Simulation summary

## rhombohedral GeTe, start: r²SCAN
derived from G₀W₀@r2SCAN results
calculated G0W0 bandgap mismatch relative to a target of 0.95 eV: 0.15 eV

## GaAlSb2 [P3m1, trigonal], start: r²SCAN
derived from G₀W₀@r2SCAN results
calculated G0W0 bandgap mismatch relative to a target of 0.95 eV: 0.06 eV